DFT results

Task: estimate the PBEsol result for the (001) Hf2CN surface (I4_1/amd) (9.1 Å slab).
Answer: specific surface energy 1.79 J/m2

Task: estimate the PET-OMAD-S (machine-learned potential) result for the (100) YSc2N3 surface (Pmmn) (8.1 Å slab).
Answer: specific surface energy 2.69 J/m2

Task: estimate the r2SCAN result for the (100) Nb2RuSi2 surface (P4/mbm) (12.1 Å slab).
Answer: specific surface energy 2.73 J/m2

Task: estimate the PET-OMAD-S (machine-learned potential) result for the (311) fluorite-type PtSn2 surface (3.9 Å slab).
Answer: specific surface energy 0.97 J/m2

Q: What does LDA give for the (010) AgTeI surface (C2/m) (8.4 Å slab) (remark: doubtful: it includes the strain energy of another functional's geometry)?
A: The specific surface energy is 0.50 J/m2.

Q: What does PBEsol give for the (001) Ni8InSn2 surface (Immm) (10.9 Å slab)?
A: The specific surface energy is 2.07 J/m2.

Q: What does SOGGA give for the (010) In2Al3P3As2 surface (Cm) (6.1 Å slab) (remark: doubtful: it includes the strain energy of another functional's geometry)?
A: The specific surface energy is 0.83 J/m2.

Task: estimate the PBEsol result for the (11-20) PbRuTeO6 surface (P312) (5.3 Å slab).
Answer: specific surface energy 0.44 J/m2

Q: What does EAM (force field) give for the (100) Ag8Al surface (I4/mmm) (17.1 Å slab)?
A: The specific surface energy is 1.09 J/m2.

Task: estimate the HSE06 result for the (100) surface of Co3Pt (I4/mmm) (3.6 Å film) (remark: doubtful: it includes the strain energy of another functional's geometry).
Answer: specific surface energy 1.80 J/m2

Task: estimate the N12 result for the (110) surface of Y8IrZn2 (C2/m) (9.6 Å film) (remark: doubtful: it includes the strain energy of another functional's geometry).
Answer: specific surface energy 1.20 J/m2

Task: estimate the HSE06 result for the (100) InAl5As6 surface (C2) (6.1 Å slab) (remark: doubtful: it includes the strain energy of another functional's geometry).
Answer: specific surface energy 0.84 J/m2